Computed values

uncovered (111) face of rhodium, surface Rh atom (bonded to H and 9 Rh, and to Si of the adsorbate; 0.1 Å above the adsorbate-free surface's top heavy atom) beside reacted SiH2 (split into SiH (on Rh) and H (on Rh)), adsorbed at a surface density of 1.01 × 10¹⁴ per cm²
functional: PBEsol ΔSCF on r²SCAN+rVV10 geometries
remark: its lab check passed, but had no case like this; other products may be lower
E_B(Rh 3d5/2) (E_F = 0, calibrated to one experimental line): 306.96 eV
rhodium 3d5/2 core-electron binding energy shift (ΔCEBE) from the same level in the substrate: -0.26 eV